Calculated properties

Task: estimate the transition-state theory on RPBE with r²SCAN+rVV10's prefactor result for a single Cu adatom on Cu(100) with Sn in a quarter of its top layer (remark: not checked against measurements; the adatom is partly embedded, or the surface buckles under it; the added element's arrangement is assumed).
Answer: single-path hopping rate in the most favorable direction at 25 °C 490000 s⁻¹, single-path hopping rate in the most favorable direction at 100 °C 1.3e+07 s⁻¹, single-path hopping rate in the most favorable direction at 250 °C 5.6e+08 s⁻¹ and single-path hopping rate in the most favorable direction at 400 °C 4.4e+09 s⁻¹

Task: estimate the transition-state theory on RPBE with PBEsol's prefactor result for a single Co adatom on one layer of pseudomorphic Ni on Ru(0001) (remark: not checked against measurements; it's partly embedded in the top layer; the added element's arrangement is assumed).
Answer: single-path hopping rate in the most favorable direction at 25 °C 1.4e+10 s⁻¹, single-path hopping rate in the most favorable direction at 100 °C 4.6e+10 s⁻¹ and single-path hopping rate in the most favorable direction at 250 °C 1.7e+11 s⁻¹

Q: What does transition-state theory on r²SCAN+rVV10 give for an isolated Zn adatom on Ta(110) (remark: this method missed its lab check on barriers)?
A: The single-path hopping rate in the most favorable direction at 25 °C is 8.9e+08 s⁻¹, the single-path hopping rate in the most favorable direction at 100 °C is 3.6e+09 s⁻¹, the single-path hopping rate in the most favorable direction at 250 °C is 1.7e+10 s⁻¹ and the single-path hopping rate in the most favorable direction at 400 °C is 4.1e+10 s⁻¹.

Q: What does transition-state theory on r²SCAN+rVV10 with rev-vdW-DF2's prefactor give for a single Mn adatom on θ-TaN(0001), with a full layer of NH in the places of the next N (remark: this method missed its lab check on barriers; the program warned about an electronic state; the slab's magnetism may be an artefact; an idealized termination)?
A: The single-path hopping rate in the most favorable direction at 25 °C is 62 s⁻¹, the single-path hopping rate in the most favorable direction at 100 °C is 10000 s⁻¹, the single-path hopping rate in the most favorable direction at 250 °C is 3.6e+06 s⁻¹ and the single-path hopping rate in the most favorable direction at 400 °C is 9.3e+07 s⁻¹.